{"formula": "S1 Se1 W1", "sg": "R3m, rhombohedral", "xc": "PET-MAD-S 1.6+D3(BJ) (machine-learned potential)", "energy relative to the P3m1 order with 13% unlike pairs [meV/atom]": -5.911}